Computed values

Compound & Symmetry & Case & Functional & Remark & Result \\
\hline
ordered Ga0.5Al0.5BN2 & #8 & -1.2% biaxial strain in the (001) plane & DFT (PBEsol) & - & first-shell N bond distance (max.) 1.841 angstrom; out-of-plane strain ε⊥ for the (001) orientation 0.628 % \\
Ta2TiCrO8 & #44 & - & DFT (PBE) & - & formation energy from the elements -2.69 eV/atom \\
Fe2CoNi & P4/mmm & +1% biaxial strain in the (001) plane & PET-OMat-S (machine-learned potential) & - & elastic strain energy 1.051 meV atom⁻¹; average in-plane stress (σxx + σyy)/2 (tensile > 0) 1.299 GPa \\
ordered AlP0.5Sb0.5 & #115 & -1.2% uniaxial strain along [100] & rev-vdW-DF2 & - & elastic strain energy 1.183 meV atom⁻¹; uniaxial tensile stress (negative in compression) -1.245 GPa \\
VNbCN & #156 & - & PET-OMat-S (machine-learned potential) & - & formation energy from the elements -0.71 eV/atom \\
SnPtTe4 & #10 & -1.2% uniaxial strain along [010] & DFT (PBEsol) & - & lattice parameter a 5.430 angstrom; lattice constant b 4.081 angstrom; c-axis length 7.274 angstrom; crystal density 8.492 g/cm^3; average nearest-neighbor distance 2.759 angstrom; minimum first-shell distance around Te 2.713 angstrom \\
PbSn & #166 & started as R3m & PW91 & doubtful & DOS within ~0.2 eV of EF 0.532 states/eV per atom; ⟨vF⟩ 14.92 10⁵ m/s \\
ordered Ge0.1Si0.9 & #8 & at 6 GPa & DFT-LDA & doubtful & electron effective mass m* 0.25 m_0 \\